Simulation summary

Ca3AlAs3 in Pnma; HSE06 hybrid DFT; valence band complexity factor N_v*K* from HSE06: 0.8; m_h* in the lightest direction (HSE06): 0.43 m_e; HSE06 hole effective mass along the heaviest direction: 1.17 m_e; min[E_VB1(k) − E_VB2(k)] for the top two valence bands near the VBM (HSE06): 0.12 eV; assured N_v*K* for holes (HSE06): 0.8; assured m*_DOS,h (HSE06): 0.52 m_e
BaCdAsF in P4/nmm; HSE06 hybrid DFT; valence band complexity factor N_v*K* from HSE06: 2.6; m_h* in the lightest direction (HSE06): 0.37 m_e; min[E_VB1(k) − E_VB2(k)] for the top two valence bands near the VBM (HSE06): 0.18 eV; assured N_v*K* for holes (HSE06): 2.6; assured m*_DOS,h (HSE06): 1.04 m_e
orthorhombic ZnGeN2; HSE06 hybrid DFT; valence band complexity factor N_v*K* from HSE06: 1.4; m_h* in the lightest direction (HSE06): 0.75 m_e; HSE06 hole effective mass along the heaviest direction: 2.17 m_e; min[E_VB1(k) − E_VB2(k)] for the top two valence bands near the VBM (HSE06): 0.02 eV; assured N_v*K* for holes (HSE06): 1.4; assured m*_DOS,h (HSE06): 1.57 m_e
Ca3Al2As4 in C2/c; HSE06 hybrid DFT; valence band complexity factor N_v*K* from HSE06: 1.2; m_h* in the lightest direction (HSE06): 0.16 m_e; HSE06 hole effective mass along the heaviest direction: 0.72 m_e; min[E_VB1(k) − E_VB2(k)] for the top two valence bands near the VBM (HSE06): 0.40 eV; assured N_v*K* for holes (HSE06): 1.2; assured m*_DOS,h (HSE06): 0.37 m_e
BeCdSn2P4 in I-4; HSE06 hybrid DFT; valence band complexity factor N_v*K* from HSE06: 1.2; m_h* in the lightest direction (HSE06): 0.39 m_e; HSE06 hole effective mass along the heaviest direction: 0.48 m_e; min[E_VB1(k) − E_VB2(k)] for the top two valence bands near the VBM (HSE06): 0.06 eV; assured N_v*K* for holes (HSE06): 1.2; assured m*_DOS,h (HSE06): 0.47 m_e
thortveitite-type Ca2As2O7 in C2/m; HSE06 hybrid DFT; valence band complexity factor N_v*K* from HSE06: 2.7; m_h* in the lightest direction (HSE06): 2.22 m_e; HSE06 hole effective mass along the heaviest direction: 3.90 m_e; min[E_VB1(k) − E_VB2(k)] for the top two valence bands near the VBM (HSE06): 0.05 eV; assured N_v*K* for holes (HSE06): 1.3; assured m*_DOS,h (HSE06): 3.35 m_e
CdBeS2 in I-42d; HSE06 hybrid DFT; valence band complexity factor N_v*K* from HSE06: 1.1; m_h* in the lightest direction (HSE06): 0.76 m_e; HSE06 hole effective mass along the heaviest direction: 0.90 m_e; min[E_VB1(k) − E_VB2(k)] for the top two valence bands near the VBM (HSE06): 0.06 eV; assured N_v*K* for holes (HSE06): 1.1; assured m*_DOS,h (HSE06): 0.90 m_e
CdIn2GeN4 in I-42m; HSE06 hybrid DFT; valence band complexity factor N_v*K* from HSE06: 1.6; m_h* in the lightest direction (HSE06): 0.62 m_e; HSE06 hole effective mass along the heaviest direction: 1.10 m_e; min[E_VB1(k) − E_VB2(k)] for the top two valence bands near the VBM (HSE06): 0.09 eV; assured N_v*K* for holes (HSE06): 1.5; assured m*_DOS,h (HSE06): 1.14 m_e